Simulation summary

Compound & Space group & Theory & Result \\
\hline
SrCd$_2$Br$_6$·8H$_2$O & P2$_1$2$_1$2 & HSE06 & calculated bandgap 4.33 eV \\
C$_6$H$_{13}$Cl$_2$NO$_5$ & P2$_1$ & r²SCAN+rVV10 & EFG V$_{zz}$ (N) 2.37 ×10²¹ V/m²; η of the EFG at N 0.09; magnitude of the N quadrupole coupling constant 1.17 MHz; highest pure quadrupole resonance frequency of nitrogen 0.906 MHz \\
BaSr3Pt & Pmn21 & r²SCAN+rVV10 & ρλ along the worst axis 97.6 ×10⁻¹⁶ Ω m² \\
SiI$_3$ (hexaiododisilane) & R-3 & r²SCAN+rVV10 & ab-plane effective electron mass 0.73 mₑ \\